Computed values

With r²SCAN, we obtain for Hf2CN (space group R-3m) a Wulff shape elongation of 1, a degree of flatness of the equilibrium particle shape of 1, a largest {hkl} Wulff area fraction of 99 %, an area-weighted mean surface energy from the Wulff construction of 1.742 J m⁻², an energy of formation for a particle 5 nanometres in size of -1.365 eV per atom and a Wadell sphericity of the Wulff polyhedron of 0.81.